{"compound": "AlV2BO8", "space_group": "I-4", "system": "temperature: 800", "method": "PET-MAD corrected by r2SCAN, by heating in classical dynamics", "transition temperature Ttr for the first symmetry change of the mean structure (MD, DFT-corrected interatomic potential) [K]": 125}
{"compound": "CsWSbO6", "space_group": "Ima2", "system": "temperature: 1200", "method": "PET-MAD corrected by r2SCAN, by heating in classical dynamics", "transition temperature Ttr for the first symmetry change of the mean structure (MD, DFT-corrected interatomic potential) [K]": 562}